DFT results

Ir (iridium) (Fm-3m), copper replacing iridium at the 60-degree (1/2)⟨110⟩ dislocation, slip vector 1/2⟨110⟩ on (111), line sense along ⟨110⟩, one defect per 8.1 Å of dislocation length by DFT-PBEsol → lowest-energy site to core center distance 1.6 Å
SiC (silicon carbide) (F-43m), C vacancy at the undissociated screw dislocation, Burgers vector 1/2⟨110⟩, line along ⟨110⟩, core structure: glide set, reconstructed with a double period, one defect per 12.3 Å of line by DFT-r2SCAN → distance from the dislocation core center to the most stable site, q = +2 0.6 Å, excess Voronoi volume of its most stable site in the clean dislocation core, for charge state +2 -5.6 %
W (Im-3m), Co on W's site at the 1/2⟨111⟩ edge dislocation, Burgers vector 1/2⟨111⟩, line along ⟨112⟩, glide plane (110), one defect per 7.7 Å of line by DFT-PBEsol → lowest-energy site to core center distance 0.8 Å